Task: estimate the BLYP result for Ta$_2$RuPt intermetallic (I4/mmm, No. 139).
Answer: density of states within about 0.2 eV of the Fermi level 0.736 states/eV per atom and mean Fermi velocity 5.375 10⁵ m/s

Task: estimate the DFT-PBEsol result for CsCl-type PdCa (Pm-3m).
Answer: density of states within about 0.2 eV of the Fermi level 0.400 states/eV per atom, Drude plasma energy (mean over directions) 4.747 eV and resistivity times mean free path, ρλ (mean over directions) 16.35 10⁻¹⁶ Ω m²

Q: What does BLYP give for rutile IrO$_2$ (ε$_{biax}$ = +1.2% in the (001) plane)?
A: The density of states within about 0.2 eV of the Fermi level is 0.577 states/eV per atom, the energy relative to the unstrained cell is 3.738 meV/atom and the mean in-plane stress, positive in tension is 4.645 GPa.

Task: estimate the DFT-r2SCAN result for B2 TiRu (Pm-3m) (at 4.5 GPa).
Answer: density of states within about 0.2 eV of the Fermi level 0.225 states/eV per atom, mean Fermi velocity 7.655 10⁵ m/s, Drude plasma energy (mean over directions) 4.864 eV and resistivity times mean free path, ρλ (mean over directions) 15.84 10⁻¹⁶ Ω m²

Task: estimate the DFT-PBEsol result for L12 ScAl$_3$ (P = 10 GPa).
Answer: density of states within about 0.2 eV of the Fermi level 0.281 states/eV per atom, mean Fermi velocity 8.053 10⁵ m/s, Drude plasma energy (mean over directions) 5.986 eV and resistivity times mean free path, ρλ (mean over directions) 12.46 10⁻¹⁶ Ω m²

Q: What does DFT-PBEsol give for CaCu$_5$ intermetallic (P6/mmm, No. 191)?
A: The density of states within about 0.2 eV of the Fermi level is 0.425 states/eV per atom, the Drude plasma energy (mean over directions) is 6.578 eV, the Drude plasma energy (in the basal plane) is 5.744 eV, the Drude plasma energy (along c) is 7.989 eV, the resistivity times mean free path, ρλ (mean over directions) is 9.151 10⁻¹⁶ Ω m² and the resistivity times mean free path, ρλ (in the basal plane) is 11.29 10⁻¹⁶ Ω m².

Q: What does DFT (LDA) give for Tl (P63/mmc)?
A: The density of states within about 0.2 eV of the Fermi level is 0.393 states/eV per atom and the mean Fermi velocity is 12.05 10⁵ m/s.

Task: estimate the WC result for antiperovskite Ti$_3$InC.
Answer: density of states within about 0.2 eV of the Fermi level 0.678 states/eV per atom

Task: estimate the DFT-PBEsol result for hafnium titanium niobium nitride (HfTi$_2$NbN$_4$) (P$\bar{6}$m2, No. 187) (using the HfZr$_2$NbN$_4$ cell parameters).
Answer: density of states within about 0.2 eV of the Fermi level 0.470 states/eV per atom

Q: What does DFT-PBEsol give for PtAl$_2$ intermetallic (P$\bar{3}$m1, No. 164)?
A: The density of states within about 0.2 eV of the Fermi level is 0.344 states/eV per atom, the mean Fermi velocity is 7.106 10⁵ m/s, the Drude plasma energy (mean over directions) is 6.432 eV, the Drude plasma energy (in the basal plane) is 6.109 eV, the Drude plasma energy (along c) is 7.032 eV and the resistivity times mean free path, ρλ (mean over directions) is 10.70 10⁻¹⁶ Ω m².

Q: What does optB88-vdW give for L12 ScPt$_3$?
A: The density of states within about 0.2 eV of the Fermi level is 0.729 states/eV per atom and the mean Fermi velocity is 3.786 10⁵ m/s.

Task: estimate the DFT-PBEsol result for beta-Sn (I41/amd).
Answer: density of states within about 0.2 eV of the Fermi level 0.468 states/eV per atom, mean Fermi velocity 12.92 10⁵ m/s, Drude plasma energy (mean over directions) 9.213 eV, Drude plasma energy (in the basal plane) 9.514 eV, Drude plasma energy (along c) 8.580 eV and resistivity times mean free path, ρλ (mean over directions) 8.139 10⁻¹⁶ Ω m²

Q: What does DFT-PBE give for rock-salt LaSe (ε$_{biax}$ = +1.5% in the (001) plane)?
A: The density of states within about 0.2 eV of the Fermi level is 0.637 states/eV per atom, the mean Fermi velocity is 6.532 10⁵ m/s, the energy relative to the unstrained cell is 6.896 meV/atom and the mean in-plane stress, positive in tension is 2.500 GPa.

Q: What does DFT-PBE give for CdAu$_5$ intermetallic (F$\bar{4}$3m, No. 216)?
A: The density of states within about 0.2 eV of the Fermi level is 0.252 states/eV per atom.

Q: What does DFT-PBEsol give for B2 PdCu (Pm-3m) (remark: doubtful)?
A: The density of states within about 0.2 eV of the Fermi level is 0.735 states/eV per atom.

Q: What does DFT-PBEsol give for NbMo3 (Cmmm)?
A: The density of states within about 0.2 eV of the Fermi level is 0.502 states/eV per atom, the mean Fermi velocity is 7.164 10⁵ m/s, the shear modulus (Hill average) is 109.5 GPa, the Young's modulus (Hill average) is 287.3 GPa, the Drude plasma energy (mean over directions) is 7.547 eV and the resistivity times mean free path, ρλ (mean over directions) is 7.535 10⁻¹⁶ Ω m².

Q: What does DFT-PBEsol give for B2 CoAl (Pm-3m) (at 5 GPa)?
A: The density of states within about 0.2 eV of the Fermi level is 0.398 states/eV per atom, the mean Fermi velocity is 3.316 10⁵ m/s, the Drude plasma energy (mean over directions) is 4.084 eV and the resistivity times mean free path, ρλ (mean over directions) is 16.97 10⁻¹⁶ Ω m².

Q: What does DFT-PBE give for hcp Hf (P63/mmc)?
A: The density of states within about 0.2 eV of the Fermi level is 0.797 states/eV per atom, the mean Fermi velocity is 3.633 10⁵ m/s, the Drude plasma energy (mean over directions) is 4.144 eV, the Drude plasma energy (in the basal plane) is 4.076 eV, the Drude plasma energy (along c) is 4.276 eV and the resistivity times mean free path, ρλ (mean over directions) is 13.91 10⁻¹⁶ Ω m².

Task: estimate the DFT-r2SCAN result for rock-salt ZrC (Fm$\bar{3}$m, No. 225) (under biaxial strain of +3% in the (001) plane, other dimensions fixed).
Answer: density of states within about 0.2 eV of the Fermi level 0.134 states/eV per atom, Drude plasma energy (mean over directions) 3.180 eV, Drude plasma energy (in the basal plane) 3.190 eV, Drude plasma energy (along c) 3.160 eV, resistivity times mean free path, ρλ (mean over directions) 33.16 10⁻¹⁶ Ω m² and resistivity times mean free path, ρλ (in the basal plane) 32.78 10⁻¹⁶ Ω m²

Task: estimate the PW91 result for γ-VH$_2$ (Fm$\bar{3}$m, No. 225).
Answer: density of states within about 0.2 eV of the Fermi level 0.463 states/eV per atom, mean Fermi velocity 3.490 10⁵ m/s, Drude plasma energy (mean over directions) 5.139 eV and resistivity times mean free path, ρλ (mean over directions) 7.007 10⁻¹⁶ Ω m²

Q: What does AM05 give for face-centered cubic Pb (P = 1 GPa)?
A: The density of states within about 0.2 eV of the Fermi level is 0.483 states/eV per atom and the mean Fermi velocity is 14.64 10⁵ m/s.

Q: What does DFT-PBEsol give for niobium carbide (Nb$_2$C) (P$\bar{3}$m1, No. 164) (P = 6 GPa)?
A: The density of states within about 0.2 eV of the Fermi level is 0.488 states/eV per atom, the mean Fermi velocity is 3.132 10⁵ m/s, the Drude plasma energy (mean over directions) is 3.479 eV, the Drude plasma energy (in the basal plane) is 3.451 eV, the Drude plasma energy (along c) is 3.534 eV and the resistivity times mean free path, ρλ (mean over directions) is 16.79 10⁻¹⁶ Ω m².

Q: What does PW91 give for AgAl (P3m1)?
A: The density of states within about 0.2 eV of the Fermi level is 0.264 states/eV per atom and the mean Fermi velocity is 8.731 10⁵ m/s.

Q: What does DFT-PBEsol give for shandite-type Ni$_3$Sn$_2$S$_2$ (+1.2% uniaxial strain parallel to [0001])?
A: The density of states within about 0.2 eV of the Fermi level is 0.530 states/eV per atom, the energy relative to the unstrained cell is 1.066 meV/atom and the uniaxial stress, positive in tension is 1.664 GPa.